formula	system	method	remark	result
the gas-phase reaction ScCp2F → ScCp2 + F	-	a collision-limit estimate on CCSD(T)//PBE0-D3(BJ)	not checked against measurements	upper bound on log10(k∞/s⁻¹) at 200 °C -52.3; upper bound on log10(k∞/s⁻¹) at 300 °C -40.2; upper bound on log10(k∞/s⁻¹) at 400 °C -31.7
gas-phase reaction ZnCl(StBu) → ZnCl + StBu	-	a collision-limit estimate on ωB97M-V//PBE0-D3(BJ)	not checked against measurements	upper bound on log10(k∞/s⁻¹) at 200 °C -18.2; upper bound on log10(k∞/s⁻¹) at 300 °C -11.8; upper bound on log10(k∞/s⁻¹) at 400 °C -7.3
gas-phase reaction ScCp2(NH2) → ScCp2 + NH2	-	a collision-limit estimate on r2SCAN-D4//PBE0-D3(BJ)	not checked against measurements	upper bound on log10(k∞/s⁻¹) at 200 °C -23.2; upper bound on log10(k∞/s⁻¹) at 300 °C -15.9; upper bound on log10(k∞/s⁻¹) at 400 °C -10.9
the gas-phase reaction ScCp2(SMe) → ScCp2 + SMe	-	a collision-limit estimate on PBE0-D3(BJ)	not checked against measurements	upper bound on log10(k∞/s⁻¹) at 200 °C -18.0; upper bound on log10(k∞/s⁻¹) at 300 °C -11.6; upper bound on log10(k∞/s⁻¹) at 400 °C -7.0
gas-phase reaction Zr(OSiMe3)4 → Zr(OSiMe3)3 + OSiMe3	-	a collision-limit estimate on r2SCAN-D4//PBE0-D3(BJ)	not checked against measurements	upper bound on log10(k∞/s⁻¹) at 200 °C -38.6; upper bound on log10(k∞/s⁻¹) at 300 °C -28.2; upper bound on log10(k∞/s⁻¹) at 400 °C -20.8
gas-phase reaction WCl4(NMe2)2 → WCl4(NMe2) + NMe2	-	a collision-limit estimate on CCSD(T)//PBE0-D3(BJ)	not checked against measurements	upper bound on log10(k∞/s⁻¹) at 200 °C -5.4; upper bound on log10(k∞/s⁻¹) at 300 °C -1.0; upper bound on log10(k∞/s⁻¹) at 400 °C 2.1
the gas-phase reaction [Cu(triaz)]2 → 2 Cu(triaz)	triaz: 1,3-diisopropyltriazenido	a collision-limit estimate on PBE0-D3(BJ)	not checked against measurements; the functionals disagree widely	upper bound on log10(k∞/s⁻¹) at 200 °C -24.6; upper bound on log10(k∞/s⁻¹) at 300 °C -16.6; upper bound on log10(k∞/s⁻¹) at 400 °C -11.0
gas-phase reaction Ti(iPr)Cl3 → TiCl3 + iPr	-	a collision-limit estimate on PBE0-D3(BJ)	not checked against measurements	upper bound on log10(k∞/s⁻¹) at 200 °C -1.4; upper bound on log10(k∞/s⁻¹) at 300 °C 2.2; upper bound on log10(k∞/s⁻¹) at 400 °C 4.7
gas-phase reaction La(OiPr)3 → La(OiPr)2 + OiPr	-	a collision-limit estimate on ωB97M(2)//PBE0-D3(BJ)	not checked against measurements	upper bound on log10(k∞/s⁻¹) at 200 °C -30.4; upper bound on log10(k∞/s⁻¹) at 300 °C -21.7; upper bound on log10(k∞/s⁻¹) at 400 °C -15.5
gas-phase reaction Ge(OiPr)2 → Ge(OiPr) + OiPr	-	a collision-limit estimate on CCSD(T)//PBE0-D3(BJ)	not checked against measurements	upper bound on log10(k∞/s⁻¹) at 200 °C -24.3; upper bound on log10(k∞/s⁻¹) at 300 °C -16.6; upper bound on log10(k∞/s⁻¹) at 400 °C -11.1
gas-phase reaction CuCp(CNMe) → CuCp + CNMe	CNMe: methyl isocyanide	a collision-limit estimate on ωB97M-V//PBE0-D3(BJ)	not checked against measurements; unsure, as CCSD(T) disagrees	upper bound on log10(k∞/s⁻¹) at 200 °C -4.6; upper bound on log10(k∞/s⁻¹) at 300 °C -0.8; upper bound on log10(k∞/s⁻¹) at 400 °C 1.9
gas-phase reaction Ru(C4H6)(CO)3 → Ru(CO)3 + butadiene	C4H6: butadiene	a collision-limit estimate on r2SCAN-D4//PBE0-D3(BJ)	not checked against measurements	upper bound on log10(k∞/s⁻¹) at 200 °C -9.3; upper bound on log10(k∞/s⁻¹) at 300 °C -4.1; upper bound on log10(k∞/s⁻¹) at 400 °C -0.5
gas-phase reaction Mo(CO)5(PMe3) → Mo(CO)4(PMe3) + CO	-	a collision-limit estimate on ωB97M-V//PBE0-D3(BJ)	not checked against measurements	upper bound on log10(k∞/s⁻¹) at 200 °C 0.0; upper bound on log10(k∞/s⁻¹) at 300 °C 3.1; upper bound on log10(k∞/s⁻¹) at 400 °C 5.2
gas-phase reaction Hf(nPr)4 → Hf(nPr)3 + nPr	-	a collision-limit estimate on ωB97M(2)//PBE0-D3(BJ)	not checked against measurements	upper bound on log10(k∞/s⁻¹) at 200 °C -15.6; upper bound on log10(k∞/s⁻¹) at 300 °C -9.2; upper bound on log10(k∞/s⁻¹) at 400 °C -4.8
the gas-phase reaction InMe3(SMe2) → InMe3 + Me2S	-	a collision-limit estimate on PBE0-D3(BJ)	not checked against measurements	upper bound on log10(k∞/s⁻¹) at 200 °C 11.6; upper bound on log10(k∞/s⁻¹) at 300 °C 12.6
gas-phase reaction BCl2(acac) → BCl(acac) + Cl	acac: acetylacetonato	a collision-limit estimate on CCSD(T)//PBE0-D3(BJ)	not checked against measurements	upper bound on log10(k∞/s⁻¹) at 200 °C -17.8; upper bound on log10(k∞/s⁻¹) at 300 °C -11.7; upper bound on log10(k∞/s⁻¹) at 400 °C -7.4
gas-phase reaction SnF → Sn + F	-	a collision-limit estimate on PBE0-D3(BJ)	not checked against measurements; spin-orbit coupling is treated only roughly	upper bound on log10(k∞/s⁻¹) at 200 °C -35.8; upper bound on log10(k∞/s⁻¹) at 300 °C -27.1; upper bound on log10(k∞/s⁻¹) at 400 °C -20.9
gas-phase reaction Al(mmp)3 → Al(mmp)2 + mmp	mmp: 1-methoxy-2-methyl-2-propoxo	a collision-limit estimate on ωB97M(2)//PBE0-D3(BJ)	not checked against measurements	upper bound on log10(k∞/s⁻¹) at 200 °C -36.5; upper bound on log10(k∞/s⁻¹) at 300 °C -26.4; upper bound on log10(k∞/s⁻¹) at 400 °C -19.3
the gas-phase reaction Ta(CH2SiMe3)Cl4 → TaCl4 + CH2SiMe3	-	a collision-limit estimate on PBE0-D3(BJ)	not checked against measurements	upper bound on log10(k∞/s⁻¹) at 200 °C -6.0; upper bound on log10(k∞/s⁻¹) at 300 °C -1.3; upper bound on log10(k∞/s⁻¹) at 400 °C 2.0
gas-phase reaction SbCl2(SH) → SbCl2 + SH	-	a collision-limit estimate on r2SCAN-D4//PBE0-D3(BJ)	not checked against measurements	upper bound on log10(k∞/s⁻¹) at 200 °C -10.2; upper bound on log10(k∞/s⁻¹) at 300 °C -5.4; upper bound on log10(k∞/s⁻¹) at 400 °C -2.0
the gas-phase reaction Rh(allyl)(cod) → Rh(allyl) + cod	cod: 1,5-cyclooctadiene	a collision-limit estimate on CCSD(T)//PBE0-D3(BJ)	not checked against measurements	upper bound on log10(k∞/s⁻¹) at 200 °C -13.1; upper bound on log10(k∞/s⁻¹) at 300 °C -7.4; upper bound on log10(k∞/s⁻¹) at 400 °C -3.4
the gas-phase reaction Ge2H6 → GeH3 + GeH3	-	a collision-limit estimate on ωB97M-V//PBE0-D3(BJ)	not checked against measurements	upper bound on log10(k∞/s⁻¹) at 200 °C -13.2; upper bound on log10(k∞/s⁻¹) at 300 °C -7.9; upper bound on log10(k∞/s⁻¹) at 400 °C -4.1
gas-phase reaction Hf(OMe)4(NHMe2) → Hf(OMe)4 + HNMe2	-	a collision-limit estimate on ωB97M(2)//PBE0-D3(BJ)	not checked against measurements	upper bound on log10(k∞/s⁻¹) at 200 °C 9.3; upper bound on log10(k∞/s⁻¹) at 300 °C 10.7; upper bound on log10(k∞/s⁻¹) at 400 °C 11.7
the gas-phase reaction [Al(OEt)3]2 → 2 Al(OEt)3	-	a collision-limit estimate on ωB97M(2)//PBE0-D3(BJ)	not checked against measurements	upper bound on log10(k∞/s⁻¹) at 200 °C -9.3; upper bound on log10(k∞/s⁻¹) at 300 °C -4.0; upper bound on log10(k∞/s⁻¹) at 400 °C -0.4